{"formula": "rhombohedral potassium hexafluoroiridate(V)", "sg": "R-3m", "xc": "DFT (PBEsol)", "lowest optical phonon at the zone centre (negative if imaginary) [cm⁻¹]": -26.04}
{"formula": "orthorhombic Ag2SnSe2Te", "sg": "Cmc21", "xc": "PET-OMAD-S (machine-learned potential)", "lowest optical phonon at the zone centre (negative if imaginary) [cm⁻¹]": 22.62}
{"formula": "W2S3Te", "sg": "Cm", "xc": "rVV10", "lowest optical phonon at the zone centre (negative if imaginary) [cm⁻¹]": 101.4}
{"formula": "TiTaWRu", "sg": "P4mm", "xc": "PET-MAD-S 1.6 (machine-learned potential)", "lowest optical phonon at the zone centre (negative if imaginary) [cm⁻¹]": 124.6}